Computed values

Q: What does HSE06//r2SCAN+rVV10 give for the removal of one surface atom as GeF4(g) on initially bare Si0.5Ge0.5(100), with buckled dimers (p(2×2)), after adsorbing 6.5 HF per nm² (1.23 nm² cell) (remark: not checked against measurements; a rebuilt layer, which a real surface needn't reach; an upper bound; one random arrangement of the alloy)?
A: The ΔE_removal at the most favorable site found, with any ligands drawn from the surface is 6.07 eV.

Task: estimate the RPBE//r2SCAN+rVV10 result for the removal of one surface atom as RuO3(g) on O-adsorbed Ru(101̄0) (θ = 13.1 O/nm², initially adsorbate-free surface) (0.92 nm² cell) (remark: not checked against measurements; an upper bound; r2SCAN+rVV10's magnetism here may be an artefact).
Answer: ΔE_removal at the most favorable site found, with any ligands drawn from the surface 3.66 eV

Task: estimate the RPBE//r2SCAN+rVV10 result for the removal of one surface atom as AlBr3(g) on initially bare α-Al2O3(0001), after adsorbing 10.2 HBr per nm² (1.37 nm² cell) (remark: not checked against measurements; a rebuilt layer, which a real surface needn't reach; an upper bound).
Answer: ΔE_removal at the most favorable site found, with any ligands drawn from the surface -1.34 eV

Task: estimate the r2SCAN+rVV10 result for the removal of one surface atom as H2O(g) on α-cristobalite SiO₂(101) with 4.9 × 10^14 cm⁻² single silanols, after adsorbing 0.6 × 10^14 cm⁻² HCl (1.63 nm² cell) (remark: not checked against measurements; an upper bound).
Answer: ΔE_removal at the most favorable site found, with any ligands drawn from the surface 0.66 eV

Task: estimate the RPBE//r2SCAN+rVV10 result for the removal of one surface atom as CuO(g) on O-adsorbed Cu(100) (θ = 7.9 O/nm², initially adsorbate-free surface) (1.01 nm² cell) (remark: not checked against measurements; an upper bound).
Answer: ΔE_removal at the most favorable site found, with any ligands drawn from the surface 3.76 eV

Task: estimate the rev-vdW-DF2//r2SCAN+rVV10 result for the removal of one surface atom as Ir(g) on initially bare Ir(111), after adsorbing 1.3 Br per nm² (0.76 nm² cell) (remark: not checked against measurements; an upper bound).
Answer: ΔE_removal at the most favorable site found, with any ligands drawn from the surface 8.97 eV

Task: estimate the RPBE//r2SCAN+rVV10 result for the removal of one surface atom as HfBr4(g) on (1̄11) surface of monoclinic HfO₂, bare at first, after ligand exchange of 1.5 O per nm² at a ratio of 2 Br per O (1.31 nm² cell) (remark: not checked against measurements; an upper bound).
Answer: ΔE_removal at the most favorable site found, with any ligands drawn from the surface 4.66 eV

Task: estimate the rev-vdW-DF2//r2SCAN+rVV10 result for the removal of one surface atom as Mo(g) on Mo(110), with half a layer of O in threefold hollows (2×1), after adsorbing 7.2 Cl per nm² (1.12 nm² cell) (remark: not checked against measurements; a rebuilt layer, which a real surface needn't reach; an upper bound).
Answer: ΔE_removal at the most favorable site found, with any ligands drawn from the surface 6.97 eV

Q: What does HSE06//r2SCAN+rVV10 give for the removal of one surface atom as SiH2(g) on H adsorbed on clean Si(100)-p(2×2) with tilted dimers, 6.8 atoms/nm² (1.18 nm² cell) (remark: not checked against measurements; an upper bound)?
A: The ΔE_removal at the most favorable site found, with any ligands drawn from the surface is 6.62 eV.

Q: What does rev-vdW-DF2//r2SCAN+rVV10 give for the removal of one surface atom as SiHCl2(g) on 4H-SiC(0001), with one H on each top Si atom, after adsorbing 6.1 HCl per nm² (0.98 nm² cell) (remark: not checked against measurements; a rebuilt layer, which a real surface needn't reach; an upper bound; on the hexagonally stacked one of this polytype's two terraces)?
A: The ΔE_removal at the most favorable site found, with any ligands drawn from the surface is 2.61 eV.

Task: estimate the rev-vdW-DF2//r2SCAN+rVV10 result for the removal of one surface atom as AgCl(g) on Cl-adsorbed Ag(111) (θ = 4.6 Cl/nm², initially adsorbate-free surface) (0.86 nm² cell) (remark: not checked against measurements; an upper bound).
Answer: ΔE_removal at the most favorable site found, with any ligands drawn from the surface 3.13 eV

Task: estimate the rev-vdW-DF2//r2SCAN+rVV10 result for the removal of one surface atom as MgCl2(g) on initially bare MgO(100) surface at HCl coverage of 5.7 nm⁻² (1.41 nm² cell) (remark: not checked against measurements; a rebuilt layer, which a real surface needn't reach; an upper bound).
Answer: ΔE_removal at the most favorable site found, with any ligands drawn from the surface 2.69 eV

Q: What does r2SCAN+rVV10 give for the removal of one surface atom as AlH(g) on H-adsorbed Al(110) (θ = 1.1 H/nm², initially adsorbate-free surface) (0.90 nm² cell) (remark: not checked against measurements; an upper bound)?
A: The ΔE_removal at the most favorable site found, with any ligands drawn from the surface is 3.22 eV.

Task: estimate the HSE06//r2SCAN+rVV10 result for the removal of one surface atom as GaF3(g) on (0001)-oriented GaN with OH (θ = 0.75) and H₂O (θ = 0.25) on separate top Ga atoms, after F-for-OH substitution at an areal density of 2.9 × 10¹⁴ cm⁻² (1.05 nm² cell) (remark: not checked against measurements; an upper bound; the polar slab has an unscreened field; the starting surface has a lower form).
Answer: ΔE_removal at the most favorable site found, with any ligands drawn from the surface 6.71 eV

Task: estimate the rev-vdW-DF2//r2SCAN+rVV10 result for the removal of one surface atom as Ni(g) on bare NiAl(110) following hydrogen adsorption, 4.3 × 10¹⁴ cm⁻² H added (0.92 nm² cell) (remark: not checked against measurements; an upper bound).
Answer: ΔE_removal at the most favorable site found, with any ligands drawn from the surface 5.81 eV

Q: What does r2SCAN+rVV10 give for the removal of one surface atom as TaCl(g) on clean (100) surface of cubic TaN after uptake of 2.6 Cl atoms/nm² (0.77 nm² cell) (remark: not checked against measurements; an upper bound; the starting surface has a lower form)?
A: The ΔE_removal at the most favorable site found, with any ligands drawn from the surface is 8.51 eV.